{"compound": "gaseous MoO(OMe)2", "system": "name: dimethoxooxomolybdenum", "method": "ωB97M-V//ωB97X-D3(BJ)", "remark": "not checked against measurements", "anion vertical detachment energy [eV]": 1.27}
{"compound": "gaseous Zr(NEtMe)2", "system": "name: bis(ethylmethylamido)zirconium", "method": "PBE0-D3(BJ)//ωB97X-D3(BJ)", "remark": "not checked against measurements", "anion vertical detachment energy [eV]": 0.33}